Computed values

According to DFT-r2SCAN, the (021) surface of PdSeO4 (space group C2/c) (ending in O over half a plane of Pd and Se, from the bulk band edges) has a conduction band minimum below the vacuum level of 5.70 eV.
According to DFT-HSE06, Cu2MgP2O8(100) surface (space group P1) (top layer a half-occupied layer of Cu, then O, O and Cu, from the bulk band edges) has a conduction band minimum below the vacuum level of 3.93 eV.
According to DFT-r2SCAN, scheelite-type gadolinium orthovanadate(110) surface (top layer a half-occupied layer of O, then a half-occupied layer of O and GdV, from the bulk band edges) has a conduction band minimum below the vacuum level of 4.38 eV.
According to r2SCAN+rVV10, Bi2Ba4O(103) surface (space group I4mm) (top layer Bi, then 2 Ba, from the bulk band edges) has a conduction band minimum below the vacuum level of 3.29 eV.